compound; space group; case; theory; remark; Voronoi spin population of the atom [electrons]
monoclinic HfO₂; P2₁/c, #14; strontium substituting for hafnium complexed with silicon substituting for hafnium, charge -1, spin 1/2, about C1 symmetry, nucleus: Si with 5 O at 1.67 to 1.84 Å, part of the defect, 3.0 Å from the atom with the most spin; r2SCAN on HSE06 geometries; this charge is never the stable one; -0.004